Calculated properties

With r2SCAN+rVV10, we obtain for initially bare Rh(100), after adsorbing 7.0 Cl per nm² (1.15 nm² cell) (remark: from a provisional projection; its electronic state is in doubt; r2SCAN+rVV10's magnetism here may be an artefact) an average ICOHP of the Cl-Rh bonds for added Cl coordinated to 4 Rh of -1.41 eV and an average covalent bond order ICOBI between Cl and Rh for newly added Cl bonded to 4 Rh of 0.19.